Calculated properties

r2SCAN meta-GGA gives CsVO3 [Pbcm] a density of 3.97 g/cm³, an energy above competing phases of -24 meV/atom and a cohesive energy of 5.33 eV/atom.
r2SCAN meta-GGA gives monoclinic KHBr₄ [Cm, no. 8] a theoretical least direct gap of 2.39 eV.
r2SCAN+rVV10 with independent particles and r2SCAN+rVV10's gap gives hexagonal SnCaNa₅Sb [P6̄m2, no. 187] an electronic permittivity by independent particles of 11.18 and a spread of the onset of absorption between polarisations of 0.16 eV.
r2SCAN meta-GGA predicts that rhombohedral Pb₆TlS₇ [R3̄, no. 148] has a formation energy of -0.60 eV per atom.
HSE06 hybrid DFT gives trigonal Cu₃Na₃OTe₂ [P31m, no. 157] a theoretical band gap of 0.89 eV.
r2SCAN, of the electrons alone, at long wavelengths gives Ba2WO5 [Pnma] a refractive index of 2.054 and a birefringence of 0.081.
scattering in proportion to the density of states in r2SCAN with spin-orbit coupling predicts that tetragonal BiZnHoO [P4/nmm, no. 129] (temperature: 300) has a Seebeck coefficient without doping at 300 K, with scattering in proportion to the density of states of 25 μV/K.
r2SCAN+rVV10 predicts that rhombohedral TaCaN₂ [R3̄m, no. 166] has a volume of 11.9 Å³ per atom.